DFT results

r²SCAN gives trigonal V2Nb3MoC4 in P3m1 a calculated band gap Eg of 0.00 eV.
SOGGA11 gives orthorhombic Cs2SeS2 in Cmc2_1 (-3% uniaxial strain along [001], other dimensions held) (remark: doubtful: it relaxed to a cell whose proportions differ from the given one's by over 8%) a calculated band gap Eg of 1.46 eV.
LAK predicts that tetragonal MoRu4Al3 in P4/mmm has a calculated band gap Eg of 0.00 eV.
PBEsol+D3 gives tetragonal RbAgC2 in P4_2/mmc a calculated band gap Eg of 2.28 eV.
TPSSh predicts that trigonal Ga3AlSe3S in P3m1 has a calculated band gap Eg of 1.69 eV.
PBEsol gives rhombohedral Sn2Cd3Se2Te3 in R-3m a calculated band gap Eg of 0.00 eV.
HSE06 gives monoclinic Cs3GeSb3 in Cm (on the lattice of Cs3PbSb3) a calculated band gap Eg of 0.20 eV.
HSE06 predicts that Ag3Pd5 in Imm2 has a calculated band gap Eg of 0.00 eV.
LDA predicts that cubic WPt3 in Pm-3n has a calculated band gap Eg of 0.00 eV.
HSEsol predicts that tetragonal La2Sc2In2O in I4/mmm has a calculated band gap Eg of 0.00 eV.
evGW0@PBEsol gives triclinic BaAsP2 in P-1 a calculated band gap Eg of 1.08 eV.
HSE06 predicts that tetragonal ZrTaTi2V2Ru2 in P-4m2 has a calculated band gap Eg of 0.00 eV.